Computed values

CsCl-type TiRu by PET-OMat-S (machine-learned potential) => modulus of rigidity (Hill average) 108.5 GPa, isotropic Young's modulus in the Voigt–Reuss–Hill (VRH) scheme 276.9 GPa, elastic tensor component C11 400.7 GPa, elastic tensor component C12 109.2 GPa, elastic tensor component C44 88.89 GPa, isotropic Poisson ratio (VRH) 0.276